Simulation summary

Na<sub>2</sub>CuAuBr<sub>6</sub> in No. 1; r2SCAN+rVV10; absolute value of eQV_zz/h at the gold nucleus 35.9 MHz; maximum gold nuclear quadrupole resonance (NQR) frequency 19.8 MHz
Cu<sub>3</sub>VTe<sub>3</sub>S in No. 160, electron carriers; HSE06+SOC; thermoelectric power (TEP) at 300 K with doping of 1e+18 per cubic centimetre -666 μV/K; thermoelectric power (TEP) at 300 K with doping of 1e+19 per cubic centimetre -469 μV/K; thermoelectric power (TEP) at 300 K with doping of 1e+20 per cubic centimetre -279 μV/K; thermoelectric power (TEP) at 300 K with doping of 1e+21 per cubic centimetre -126 μV/K
NbAuZn<sub>4</sub> in No. 191, gold-197 Mössbauer spectra; r²SCAN; ΔE<sub>Q</sub>(Au) -2.91 mm/s; EFG V<sub>zz</sub> (Au) -27.5 ×10²¹ V/m²; η<sub>Q</sub>(Au) 0.00
BiScS<sub>3</sub> in No. 11; r2SCAN+SOC (remark: The undoped crystal's own electrons and holes change the coefficient by 10 μV/K or more up to 10¹⁸ per cm³ at 900 K, and the second set's often at heavier doping and lower temperature too. Those values hang on the gap, and on giving electrons and holes the same relaxation time. r2SCAN usually makes a gap too narrow. HSE06 gives these bands a gap of 1.39 eV); Seebeck coefficient S of the undoped material at 900 K 9 μV/K
Pd<sub>8</sub>AuBi<sub>2</sub> in No. 44, gold-197 Mössbauer spectra; r²SCAN; ΔE<sub>Q</sub>(Au) -0.88 mm/s; EFG V<sub>zz</sub> (Au) -7.53 ×10²¹ V/m²; η<sub>Q</sub>(Au) 0.81
Hf<sub>3</sub>ZrO<sub>8</sub> in No. 2, Nb-for-Zr substitution; r2SCAN with HSE06 band edges; donor level (+1/0) above E<sub>v</sub> 3.85 eV; donor level (+1/0) below E<sub>c</sub> 1.66 eV; acceptor level (0/-1) below E<sub>c</sub> 1.06 eV
RbFeF4 in P4/mbm; r2SCAN+SOC; magnetocrystalline anisotropy constant 0.092 MJ/m³; magnetocrystalline anisotropy energy 0.053 meV per magnetic atom
W<sub>2</sub>RhIr in No. 47; r²SCAN; absolute value of eQV_zz/h at the iridium nucleus 131 MHz; maximum iridium nuclear quadrupole resonance (NQR) frequency 67.3 MHz
Pd<sub>2</sub>CrSe<sub>6</sub> in No. 12; r2SCAN+SOC; local orbital moment on Cr with [1 0 −0.12] as the spin quantisation axis -0.001 μ_B; m<sub>orb</sub>(Cr) for M ∥ b -0.019 μ_B
MoCrFe in No. 74; r²SCAN; T<sub>CW</sub> -92 K
Sr<sub>2</sub>Pt<sub>3</sub>Au<sub>4</sub> in No. 69, gold-197 Mössbauer spectra; r²SCAN; ΔE<sub>Q</sub>(Au) -2.31 mm/s; EFG V<sub>zz</sub> (Au) -21.7 ×10²¹ V/m²; η<sub>Q</sub>(Au) 0.13
Sr<sub>4</sub>BiAsO in No. 107; HSE06+SOC; intrinsic Seebeck coefficient at 600 K with DOS scattering -559 μV/K; intrinsic Seebeck coefficient at 900 K with DOS scattering -357 μV/K
C<sub>32</sub>H<sub>22</sub>O<sub>2</sub> in No. 2; r2SCAN+rVV10 shifted to the HSE06 gap; direct absorption coefficient at 589 nm 6.3 per μm; theoretical maximum power conversion efficiency of a 0.5 μm thick solar cell from direct absorption 19.7 %
Pd(SO<sub>4</sub>)<sub>2</sub> in No. 12, at T = 600 K; r2SCAN+rVV10; lattice heat conductivity 3.1 W/m-K; lattice thermal conductivity κ<sub>pure</sub> of isotopically pure material 3.1 W/m-K; lattice thermal conductivity κ<sub>L</sub> for 100 nm grains 2.7 W/m-K; phonon thermal diffusivity 1.1 mm²/s; heat-capacity-weighted anharmonic linewidth-to-frequency ratio in percent 2.6
Zr<sub>3</sub>GeO<sub>8</sub> in No. 121, neutral Zr vacancy defect, 4d site (0, 0.5, 0.25), under Zr-rich conditions; r²SCAN; energy of formation 15.90 eV
Na<sub>3</sub>BP<sub>2</sub> in No. 14, interstitial B; r2SCAN with HSE06 band edges (remark: further charges may be stable); double acceptor level (-1/-2) above E<sub>v</sub> 2.23 eV; double acceptor level (-1/-2) below E<sub>c</sub> 0.37 eV; triple acceptor level (-2/-3) above E<sub>v</sub> 2.61 eV; triple acceptor level (-2/-3) below E<sub>c</sub> 0.00 eV
CoRh<sub>4</sub>Al<sub>5</sub> in No. 123; r2SCAN+SOC; magnetocrystalline anisotropy constant -0.012 MJ/m³; magnetocrystalline anisotropy energy -0.0098 meV per magnetic atom
sodium hexahydroxyplatinate(IV) in No. 147, at T = 300 K; r2SCAN+rVV10; phonon thermal diffusivity 1.4 mm²/s; heat-capacity-weighted anharmonic linewidth-to-frequency ratio in percent 2.7
Ca<sub>4</sub>GeP<sub>4</sub> in No. 137, Ge on the Ca site; HSE (remark: further charges may be stable); transition level (+2/0) above E<sub>v</sub> 0.51 eV; transition level (+2/0) below E<sub>c</sub> 0.30 eV
SrPtGe in No. 187; r²SCAN; EFG V<sub>zz</sub> (Pt) 22.1 ×10²¹ V/m²; η<sub>Q</sub>(Pt) 0.00
MgAu<sub>6</sub>Zn<sub>12</sub> in No. 148, gold-197 Mössbauer spectra; r²SCAN; ΔE<sub>Q</sub>(Au) 1.36 mm/s; EFG V<sub>zz</sub> (Au) 12.1 ×10²¹ V/m²; η<sub>Q</sub>(Au) 0.60
magnesium orthosilicate in No. 164, Al-for-Mg substitution, 3f position, fractional coordinates 0.5, 0, 0.5, optimal growth conditions for forming this defect; r2SCAN with HSE06 band edges (remark: further charges may be stable); E<sub>form</sub> (E<sub>F</sub> at midgap) -0.27 eV
SrY<sub>2</sub>IrO<sub>6</sub> in No. 14; r²SCAN; EFG V<sub>zz</sub> (Ir) -32.5 ×10²¹ V/m²; η<sub>Q</sub>(Ir) 0.67; absolute value of eQV_zz/h at the iridium nucleus 642 MHz; maximum iridium nuclear quadrupole resonance (NQR) frequency 344 MHz
NiCoY2C in P4/mmm; r2SCAN+SOC; Ni orbital moment for magnetization along the c axis 0.030 μ_B; m<sub>orb</sub>(Co) for M ∥ a 0.040 μ_B; m<sub>orb</sub>(Ni) for M ∥ a 0.026 μ_B
Sb<sub>2</sub>Se<sub>2</sub>S in No. 166, holes in the valence band; r2SCAN+SOC (remark: The undoped crystal's own electrons and holes change the coefficient by 10 μV/K or more up to 10¹⁸ per cm³ at 300 K, up to 10¹⁹ at 600 K and up to 10²⁰ at 900 K, and the second set's often at heavier doping and lower temperature too. Those values hang on the gap, and on giving electrons and holes the same relaxation time. r2SCAN usually makes a gap too narrow. HSE06 gives these bands a gap of 0.18 eV); thermoelectric power (TEP) at 600 K with doping of 1e+18 per cubic centimetre 47 μV/K
Ba2CeHgSe5 in Cmc21; r2SCAN+rVV10; EFG V<sub>zz</sub> (Hg) 38.6 ×10²¹ V/m²; η<sub>Q</sub>(Hg) 0.43; absolute value of eQV_zz/h at the mercury nucleus 362 MHz; maximum mercury nuclear quadrupole resonance (NQR) frequency 186 MHz
MnNi<sub>3</sub>Al<sub>4</sub> in No. 123; r2SCAN+SOC; magnetocrystalline anisotropy constant 0.17 MJ/m³; magnetocrystalline anisotropy energy 0.10 meV per magnetic atom
kesterite copper zinc tin sulfide; MS2; calculated smallest valence-to-conduction band separation at the same k-point 0.35 eV
CaIrPN in No. 129, iridium-193 Mössbauer spectra; r²SCAN; ΔE<sub>Q</sub>(Ir) 0.68 mm/s; EFG V<sub>zz</sub> (Ir) 4.43 ×10²¹ V/m²; η<sub>Q</sub>(Ir) 0.00
Ta4FeRu3 in I4/mmm; r²SCAN; elastic anisotropy (universal index) 0.18
P4mm BaTiO<sub>3</sub>(210)/I-42d AgAlTe<sub>2</sub>(110); r2SCAN+rVV10; interface dipole barrier -1.38 eV
SrSnIrO6 in P-31c; r²SCAN; magnetic moment per atom 0.00 μ_B/atom